DFT results

monoclinic hafnium oxide [P2_1/c], sulfur on the oxygen site, 3-fold Hf-coordinated O site, mean distance 2.08 Å, total magnetic moment 1 μB for q = +3 and 0 μB for q = +2
functional: r²SCAN
remark: it has rearranged away from the named sites; one charge is never the lowest (negative U); such values missed their lab check
effective mode energy in charge state +3, one-dimensional +3/+2 configuration coordinate: 37 meV
Franck–Condon relaxation energy in charge state +2 after a vertical transition from charge state +3: 1.21 eV
Huang–Rhys factor in charge state +2, starting from the geometry of charge state +3: 37
effective mode energy in charge state +2, one-dimensional +3/+2 configuration coordinate: 28 meV
emission FWHM at 0 K for electron capture in charge state +3: 0.40 eV